Al3Sc (space group Pm-3m), Bi migration by the vacancy mechanism, on Al's site, paired with a vacancy of Al, rich limits set by the pure elements or spontaneous vacancies, ignoring other compounds; optB86b-vdW on r2SCAN geometries (remark: the same calculation in r2SCAN missed its lab check; diffusion in real samples may be far faster); E_a for diffusion, equilibrium c_v, Al-rich 1.98 eV; E_a for diffusion, equilibrium c_v, Sc-rich 1.34 eV
tantalum monocarbide (TaC) (space group Fm-3m), vacancy-mediated Y diffusion, substituting for Ta, as a complex with a vacant Ta site; DFT (r2SCAN) (remark: not checked against measurements; activation energies built on it missed their lab check); 3D migration barrier 5.32 eV; E_saddle,max (solute hops) − E_min (solute–vacancy pair) 4.76 eV
Si_Ga substitutional defect near the SiO2/GaN interface, polar-face model, 3.3 Å into the GaN from its (0001) gallium-face interface with SiO2 (interface 1); DFT (r2SCAN) (remark: one site in one model; one charge is only metastable; the same calculation in HSE06 missed its lab check); ε(0/-1) − E_VBM, GaN 2.98 eV
bilayer of GaSe-type GaInS2 (S-Ga-In-S from the bottom) on SnSe2 in AbC BccB stacking, stacking notation starts at the bottom, capitals mark anions, common in-plane lattice imposed on the layers; optB86b-vdW (remark: not checked against measurements); valence-band maximum (VBM) vs. vacuum above the slab -6.228 eV; conduction band edge with respect to the vacuum level above the slab -5.605 eV
4-atom In nanocluster on adsorbate-free beta-Mo2N(001), putative global minimum, unreacted with the surface; RPBE (remark: the same calculation in r2SCAN+rVV10 missed its lab check); energy gain per atom on clustering of isolated adatoms (positive if clustering is favorable) 0.12 eV; energy to remove one atom from the cluster as an isolated adatom 0.18 eV; binding energy per atom relative to free atoms (positive = bound) 2.30 eV; energy cost of dividing into two surface-bound clusters with 2 and 2 atoms 0.48 eV
wurtzite beryllia, Ge hopping between interstitial positions, path: the lowest for long-range travel within one plane, charge 0; DFT (r2SCAN) (remark: a rival form or path lies close; not checked against measurements); migration energy E_m at ΔV/V_0 = -1.5% (hydrostatic) 0.899 eV; migration energy E_m at ΔV/V_0 = +1.5% (hydrostatic) 0.753 eV; diffusion barrier for the most favourable orientation under uniaxial [100] loading, strain -1% 1.013 eV
the aqueous oxidation of the Si-H bond of SiH(SiH3)2-H (a cluster model of silicon) by HOCl, 3 further explicit waters, etchant at 1 mol/L, one-step oxidation; DLPNO-CCSD(T)/CBS//B3LYP-D4 plus ωB97M-V/SMD solvation (remark: this method missed its lab check; the change with temperature is unreliable; only the oxidant's O transfer was searched, and its Cl transfer may be much faster); log10 of the Eyring rate constant per bond (s⁻¹) at 80 °C and 1 M etchant -8.6
Zn on Al's site near the interface of amorphous Al2O3 on amorphous InGaZnO4, 0.9 Å into the amorphous Al2O3 from interface 1, at a site bonded to 4 O; hybrid DFT (HSE06) (remark: one site in one model; a metastable level; includes a wider rearrangement of the stack; involves a charge at which the stack's own anions bond to each other; not converged with the cell's size; this method missed its lab check; includes rebonding); configuration-coordinate difference ΔQ between the +1 and 0 charge states 9.0 amu^½ Å
the aqueous cleavage of the Si-O bond of Si(OSiH3)2(CH3)-OSiH3 (a cluster model of a low-k organosilicate) by H3PO4 with H3O⁺, 3 further explicit waters, etchant at 1 mol/L, its parts already together, direct path with no adduct; ωB97M-V/C-PCM//B3LYP-D4 (remark: this method missed its lab check; the change with temperature is unreliable); decadic logarithm of the Eyring–Polanyi rate per bond in s⁻¹ at 80 °C with the pre-formed etchant complex at 1 mol dm⁻³ -2.2; decadic logarithm of the Eyring–Polanyi rate per bond in s⁻¹ at 160 °C with the pre-formed etchant complex at 1 mol dm⁻³ -1.4
(2×2)-O_hcp/Ru(0001) at θ_O = 0.25, surface Ru atom (bonded to 9 Ru, and to F of the adsorbate; 1.2 Å below the adsorbate-free surface's top heavy atom) beside intact adsorbed CH3F, surface coverage 0.99 nm⁻²; PBEsol ΔSCF on r2SCAN+rVV10 geometries (remark: its lab check passed, but had no case like this); Ru 3d5/2 core-level binding energy (CLBE, Fermi-level reference, aligned to one measured peak) 279.66 eV; Ru 3d5/2 BE shift from the substrate signal -0.33 eV
zirconium orthosilicate (ZrSiO4) (space group I4_1/amd), P_Si-v_O complex, q = +1; DFT (r2SCAN) (remark: such values missed their lab check); O 1s binding energy shift relative to defect-free bulk in the initial-state approximation (single atom 1.9 Å from the defect centre) 0.87 eV; initial-state contribution to the O 1s XPS binding-energy shift from the pristine crystal, averaged over 2 atoms 2.1 Å from the defect centre 0.72 eV; initial-state contribution to the O 1s XPS binding-energy shift from the pristine crystal, averaged over 2 atoms 2.9 Å from the defect centre 0.34 eV; initial-state contribution to the O 1s XPS binding-energy shift from the pristine crystal, averaged over 2 atoms 3.0 Å from the defect centre 0.41 eV; O 1s binding energy shift relative to defect-free bulk in the initial-state approximation (single atom 3.1 Å from the defect centre) 0.60 eV; Si 2p binding energy shift relative to defect-free bulk in the initial-state approximation (single atom 3.3 Å from the defect centre) 0.29 eV
amorphous In-Zn oxide (In:Zn = 1:5), In atom (bonded to 5 O at 2.07 to 2.28 Å), defect-free, quenched sample 4; HSE06 on r2SCAN geometries (remark: such values missed their lab check, which had only other elements; a learned potential made the glass; the sign means little, as η is near 1); ¹¹⁵In quadrupolar coupling constant C_Q -98 MHz
pristine rutile GeO2(110), etch step *GeBr2 + HBr(g) → *GeBr2-Br + H (on 1 O) (HBr splitting its H-Br bond; once the site has reacted with 2 HBr), in-plane cell area of 1.07 nm²; HSE06-D3(BJ)//r2SCAN+rVV10 (remark: not checked against measurements; sensitive to the slab's thickness); ΔE‡ relative to the adsorbed reactants 1.14 eV; transition state energy E_TS referenced to the free reactants 0.58 eV; effective barrier (largest energy rise from an earlier to a later state along the pathway) 1.14 eV
BAs (F-43m) with Ge on 3.12% of the As sites (1.1×10²¹ cm⁻³), periodic array of neutral dopants, at the undoped r2SCAN lattice, no spin-orbit coupling; TASK on r2SCAN geometries (remark: not checked against measurements); v_doped/v_undoped (band velocity at the Fermi surface, supercell folding corrected) 0.99; fraction of spectral weight remaining in the unfolded band at the Fermi surface (FS) 94 %; site-projected band weight on Ge (Fermi surface) 5.1 %; pre-doping band weight on the replaced atom at E_F 1.8 %
adsorbed Al(CH3)2ClI → adsorbed Al(CH3)2Cl + adsorbed I on θ-CuAl2(101) with Al/Cu termination; r2SCAN+rVV10//rev-vdW-DF2 (remark: this method puts whole depositions too far uphill); reaction energy relative to isolated adsorbed species, without coadsorbate interactions -0.63 eV
Ge(111), with one H on each top Ge atom, etch step (*Ge)GeH3 + HF(g) + H2O(g) → *GeH + GeH3F(g) + H2O(g) (HF breaking the last Ge-Ge back bond, with H2O as the proton's relay), 1.25 nm² cell; HSE06-D3(BJ)//r2SCAN+rVV10 with a CCSD(T) cluster correction (remark: not checked against measurements); ΔE_ads of the co-adsorbed reactant pair (negative if favorable) -0.61 eV; relative energy of the separated products (separated reactants = 0) 0.23 eV; reaction energy from separated reactants to adsorbed products -0.30 eV; combined desorption energy of the two volatile products 0.53 eV
cleavage of the Zr–O bond by aqueous F⁻ in the Zr(OH)3-OZr(OH)3 cluster model of ZrO2, plus 2 explicit H2O, etchant conc. 1 M, route beginning with attachment of the incoming group to the metal; LC-ωPBE-D3(BJ)/SMD//B3LYP-D4 (remark: this method missed its lab check; the metal has fewer neighbors than in many solids, so may react far more easily than its film; the metal may hold too few waters; ωB97M-V's barriers on metals are below measured ones; forms with a further bridge, which can be much lower, were left out); Gibbs free energy barrier at 25 °C (largest rise from the reactants or any preceding minimum) 52.9 kJ mol⁻¹; log10 of the Eyring rate constant per bond (s⁻¹) at 25 °C and 1 M etchant 3.5
silicon dioxide (SiO2), recoil event initiated on the silicon sublattice, α-quartz prototype, PKA CN = 4 (O), N = 180 atoms, T = 0 K, v_0 along [-0.06 -0.94 1 0.29], 48° to a PKA→neighbor bond, impact parameter b = 1.2 Å for O 1.1 Å downrange, E_PKA = 35.7 eV, single run; RPBE on r2SCAN geometries (remark: not checked against measurements); maximum potential energy along the trajectory relative to the perfect crystal 27.28 eV
SiCl4* ⟶ SiCl3* + Cl* on a 17.7 nm⁻² Pt-precovered, Si-terminated PtSi(011) surface (b < a < c), A = 1.58 nm²; harmonic transition-state theory on optB88-vdW//rev-vdW-DF2 (remark: the same calculation in rev-vdW-DF2 missed its lab check on clean surfaces' barriers; the saddle is mainly another motion than the bond's breaking; may be too fast, as any rise to the separated fragments isn't counted); log10 of the rate constant of the forward reaction in s⁻¹ at 200 °C 9.3; log10 of the rate constant of the forward reaction in s⁻¹ at 300 °C 9.8; log10 of the rate constant of the forward reaction in s⁻¹ at 400 °C 10.1; log10 γ at 300 °C, γ = reaction probability per gas-surface collision -0.2
amorphous In-Ga-Zn oxide (In:Ga:Zn = 5:1:6), In atom (bonded to 5 O; 3.05 Å from the defect) at interstitial H (charge -1; as a hydroxyl; nearest metals Zn at 2.4 Å, In at 2.4 Å, Zn at 2.4 Å, In at 2.5 Å and Zn at 2.9 Å); DFT (r2SCAN) (remark: not checked against measurements; a learned potential made the glass; the structure isn't a minimum in HSE06; it may ionize in a larger cell; metals trap two of the electrons, and in HSE06 such forms are almost never as stable as charge +1; without the cell's charged background, about 0.2 eV higher per unit of positive charge; with the core hole its sign may differ); In 1s binding energy shift without final-state effects, relative to the In average in the defect-free film 0.34 eV; initial-state In 1s core-level shift (CLS) from the same atom's binding energy in the pristine structure 0.17 eV
rutile SnO2(110) fluorinated to a coverage of 9.3 F atoms/nm², reaction Sn* + 4 F* + NH3(g) → Sn vacancy + SnF3(NH2)(g) + HF(g) at a top Sn atom (originally bonded to 5 O and 1 F), cell area 1.29 nm²; ωB97M-V//r2SCAN+rVV10 (remark: r2SCAN+rVV10 missed its lab check on which materials etch; sensitive to the slab's thickness); net reaction energy per atom removed 6.25 eV
PH3 adsorption on AlN(10-10) bearing Al–NH2 and N–H terminations, one per top atom, adsorbed without dissociation, 1.08/nm²; RPBE-D3//r2SCAN+rVV10 (remark: not checked against measurements); electronic adsorption energy ΔE_ads, exothermic negative -0.25 eV
otherwise H-covered Si(110), band of the bend of SiH bonded to Ge and two Si (2 modes per cell) at the reacting site after the step Br* + H* → HBr(g) (at two bonded surface atoms (Ge-Br and Ge-H)), 1.3 nm² cell; rev-vdW-DF2 (remark: the product may have lower forms); intensity-weighted mean harmonic frequency 590 cm^-1
the reaction Ir(acac)3* → Ir(acac)2* + acac* on Ir(111) precovered with 3.7 CO per nm², 1.61 nm² cell, acac: acetylacetonate; RPBE//rev-vdW-DF2 (remark: DFT didn't follow the whole path; the reactant is unbound in this method, so this means little); activation energy (E_a) relative to the adsorbed reactant state 1.44 eV
gas-phase reaction CpRu(CO)₂Et + CH3SH → Ru(C2H5)(CH3S)(CO)2 + cyclopentadiene; ωB97X-D3(BJ); singlet TS entropy relative to isolated reactants (T = 298 K, p = 1 bar) -180.9 J/(mol K); ZPE correction to the singlet barrier height measured from the isolated reactants -7.4 kJ mol⁻¹
non-crystalline Ga-Zn oxide of metal composition Ga:Zn = 1:1, Zn atom (neighbours O at 1.94, 1.95 and 2.15 Å; H at 1.62 Å; nearest metal Zn at 2.78 Å; 1.62 Å from the defect) at an O vacancy with one H 2.2 Å away (charge -1; as H on metal; the missing O was bonded to 2 Ga and 2 Zn; the metals nearest to the vacant site are Ga at 1.4 Å, Ga at 1.6 Å, Zn at 2.1 Å, Zn at 2.6 Å and Zn at 2.7 Å); r2SCAN ΔSCF (remark: not checked against measurements; a learned potential made the glass; metals trap two of the electrons; without the cell's charged background, about 0.2 eV higher per unit of positive charge); E_B(Zn 2p) − ⟨E_B(Zn 2p, defect-free film)⟩ -0.17 eV
baddeleyite-type hafnium dioxide, Ti_Hf-v_O complex, most favourable atomic arrangement for each defect charge; hybrid DFT (HSE06) (remark: the supercell may bias an open shell's anisotropy; not checked against measurements); shift of the defect formation energy on -1.5% hydrostatic volume change, q = +1, Fermi level pinned at the valence band maximum -70 meV; shift of the defect formation energy on +1.5% hydrostatic volume change, q = +1, Fermi level pinned at the valence band maximum 52 meV; ΔE_form (-2% biaxial strain, (001) plane, q = +1, E_F at VBM) -228 meV; ΔE_form (+2% biaxial strain, (001) plane, q = +1, E_F at VBM) 86 meV; formation energy change ΔE_form at the VBM for defect charge +1 (uniaxial stress ∥ [100], -1% strain) -35 meV; formation energy change ΔE_form at the VBM for defect charge +1 (uniaxial stress ∥ [100], +1% strain) 29 meV
adsorbate-free TiN(100), ordered monolayer of the carboxylic acid C8H8O2 (R-COOH → RCOO* + ½ H2, R = benzyl), surface density 3.74 molecules per nm², 1 in each cell; BEEF-vdW on rev-vdW-DF2 geometries (remark: not checked against measurements); monolayer formation energy per molecule from the uncoated substrate and the vapor (negative values favorable) -2.33 eV; bare-substrate work function 3.15 eV
rock-salt SrO with 8 Ba for Sr in 16 formula units, one quasi-random cell, stress-free, space group P1, pseudocubic axes a ≤ b ≤ c, single domain at 0 K and fixed strain; DFT (PBEsol) (remark: the same calculation in r2SCAN+rVV10 missed its lab check); smallest principal static dielectric constant ε_s,min 48.4; middle eigenvalue of ε_static 57.6; static relative permittivity ε_r (maximum principal value) 78.8
entrance-channel complex of the gas-phase Mo(NH2)3Cl2 + NH3 → Mo(NH2)4Cl + HCl protolysis, multiplicity = 2; ωB97M-V//ωB97X-D3(BJ) (remark: not checked against measurements); enthalpy relative to the separated reactants at 298 K -44.6 kJ mol⁻¹
the first transition state in the aqueous cleavage of the Si-Si bond of SiF3-SiH2OH (a cluster model of silicon) by OH⁻, 3 further explicit waters, etchant at 1 mol/L, associative path; at this point: Si-O forms and H transfer; B3LYP-D4/C-PCM; Si–Si_LG distance (LG: leaving group) 2.357 Å; magnitude of the imaginary wavenumber 605 cm^-1; Si···O distance for the bond being formed 1.979 Å; bond angle between the attacking and departing groups 82 °
C diffusion along the coincidence interface of Rh(111) with N-terminated wurtzite AlN(000-1), near-coincidence 4:3 cell, rotated through 30°, AlN layer under -0.1% and -0.1% in-plane strain; RPBE (remark: the same calculation in r2SCAN missed its lab check; an idealized interface); ΔE_seg (reference: most stable solute site in bulk Rh, negative = segregation favored) -0.40 eV